Within DFT (PBE), Fe₄MnCo₂Pt (P4/mmm) is found to have a density of 10.01 g/cm^3, an average nearest-neighbor distance ⟨dNN⟩ of 2.475 Å, an a-axis length of 5.842 Å, a c of 2.873 Å, an average distance from Co to its 8 nearest neighbors of 2.518 Å and an average distance from Mn to its 8 nearest neighbors of 2.434 Å.